First-principles data

ωB97X-D3(BJ) predicts that gaseous RuMe3 (name: trimethylruthenium) has a Ru Hirshfeld charge of 0.44 e, a stockholder (Hirshfeld) charge on each methyl ligand of -0.15 e, a Hirshfeld atomic spin population of ruthenium of 0.98 and a spin population (Hirshfeld) of each Me ligand of 0.01.